{"formula": "(010)-oriented CuAl3 surface", "sg": "C2/m", "case": "thickness t = 8.4 Å", "xc": "LDA", "work function φ [eV]": 4.19}
{"formula": "(010)-oriented RuIrO4 surface", "sg": "Cmmm", "case": "thickness t = 6.3 Å", "xc": "LDA", "work function φ [eV]": 6.10}
{"formula": "(110)-oriented KIn3 surface", "sg": "Fm-3m", "case": "thickness t = 10.7 Å", "xc": "PBE", "work function φ [eV]": 2.62}
{"formula": "ZrRuP", "sg": "Pnma", "case": "(010) surface, 3.9 Å film", "xc": "r2SCAN", "work function φ [eV]": 3.99}
{"formula": "(100)-oriented β-tin-type indium antimonide surface", "sg": "I-4m2", "case": "thickness t = 11.9 Å", "xc": "r2SCAN", "work function φ [eV]": 4.44, "observed": "InSb (F-43m): work function = 4.77 eV (300 K, photoelectric emission)"}
{"formula": "Fe2As (diiron arsenide)", "sg": "P4/nmm", "case": "(001) surface plane, thickness t = 11.5 Å", "xc": "PBEsol", "work function φ [eV]": 3.97}
{"formula": "W (tungsten)", "case": "thin (111)-oriented layer, t ≈ 7 Å, outermost W atoms replaced with Ti", "xc": "PBEsol", "work function φ [eV]": 3.41}
{"formula": "RhCuAl4", "sg": "I422", "case": "(100) surface, 9.0 Å film", "xc": "PBEsol", "work function φ [eV]": 4.40}
{"formula": "Cr2C (dichromium carbide)", "sg": "P-3m1", "case": "(10-10) surface plane, thickness t = 7.3 Å", "xc": "PBE", "remark": "doubtful", "work function φ [eV]": 3.33}
{"formula": "Ni2B (dinickel boride)", "sg": "I4/mcm", "case": "(101) surface plane, thickness t = 8.0 Å", "xc": "PBEsol", "work function φ [eV]": 4.96}
{"formula": "PdCd3", "case": "thin (111)-oriented layer, t ≈ 7 Å, outermost Cd atoms replaced with Hg", "xc": "WC", "work function φ [eV]": 4.53}
{"formula": "CoPdSi2", "sg": "P21", "case": "(001) surface, 4.6 Å film", "xc": "revPBE", "work function φ [eV]": 4.55}
{"formula": "W2Mo2Te7Se", "case": "sheet", "xc": "MS2", "remark": "doubtful", "work function φ [eV]": 4.68}
{"formula": "TiSnS4", "sg": "C2/m", "case": "2D sheet, 2-layer stack", "xc": "PBE+D3(BJ)", "remark": "doubtful", "work function φ [eV]": 6.33}
{"formula": "(10-10)-oriented TaMoN2 surface", "sg": "P-3m1", "case": "thickness t = 7.4 Å", "xc": "PBE", "work function φ [eV]": 4.42}
{"formula": "(110)-oriented LiFe2ZnAs2 surface", "sg": "Pmma", "case": "thickness t = 5.8 Å", "xc": "vdW-DF", "remark": "doubtful", "work function φ [eV]": 4.31}
{"formula": "(110)-oriented TiW6 surface", "sg": "C2/m", "case": "thickness t = 4.3 Å", "xc": "LDA", "work function φ [eV]": 4.31}
{"formula": "hcp Sr", "sg": "P63/mmc", "case": "(10-10) surface, 7.2 Å film", "xc": "PBEsol", "work function φ [eV]": 2.58, "observed": "Sr (Fm-3m): work function = 2.74 eV (approximate, photoelectric threshold)"}
{"formula": "(100)-oriented La3Ni2B2N3 surface", "sg": "I4/mmm", "case": "thickness t = 3.7 Å", "xc": "PBEsol", "work function φ [eV]": 2.61}
{"formula": "HfSTe", "sg": "P3m1", "case": "2D sheet, 2-layer stack", "xc": "LDA", "work function φ [eV]": 4.96}
{"formula": "(11-20)-oriented TaWC surface", "sg": "P3m1", "case": "thickness t = 7.7 Å", "xc": "PBEsol", "work function φ [eV]": 4.03}
{"formula": "(001)-oriented eta-AuSn4 surface", "sg": "Ccce", "case": "thickness t = 10.0 Å", "xc": "rev-vdW-DF2", "work function φ [eV]": 4.47}
{"formula": "ScCd3", "case": "thin (0001)-oriented layer, with a thickness of about 7 Å", "xc": "PBEsol", "work function φ [eV]": 4.07}
{"formula": "(11-20)-oriented ScAuSi surface", "sg": "P-6m2", "case": "thickness t = 8.4 Å", "xc": "r2SCAN", "work function φ [eV]": 4.29}